DFT results

Task: estimate the r2SCAN result for IrMn5Ti6 (#71).
Answer: total magnon bandwidth W_mag 463 meV

Task: estimate the r2SCAN result for NiPS3 (#148).
Answer: total magnon bandwidth W_mag 65 meV